When ZrCoSn intermetallic (P-62m, no. 189) is calculated with DFT (r2SCAN), the shear modulus of elasticity is 78 GPa and the elastic modulus is 197 GPa.
We ran r2SCAN+rVV10 on RhCd2 intermetallic (P4/mmm, no. 123) and found that its shear modulus of elasticity is 47 GPa and its elastic modulus is 123 GPa.
When the iron cadmium arsenide FeCd11As24 (C222, no. 21) is calculated with r2SCAN+rVV10, the shear modulus of elasticity is 22 GPa and the elastic modulus is 57 GPa.
We ran DFT (LDA) on B2 YRh and found that its shear modulus of elasticity is 37 GPa and its elastic modulus is 101 GPa.
We ran DFT (r2SCAN) on C1 N3 Ti4 (Pm-3m, no. 221) and found that its shear modulus of elasticity is 211 GPa and its elastic modulus is 509 GPa.
We ran r2SCAN+rVV10 on GeAs4Se8 (F-43m) and found that its shear modulus of elasticity is 6 GPa and its elastic modulus is 18 GPa.
We ran r2SCAN+rVV10 on the potassium magnesium tin telluride K2MgSnTe4 (I-42m, no. 121) and found that its shear modulus of elasticity is 13 GPa and its elastic modulus is 33 GPa.
We ran DFT (PBEsol) on Sc8Ti9WB36 (R-3m) and found that its shear modulus of elasticity is 249 GPa and its elastic modulus is 556 GPa.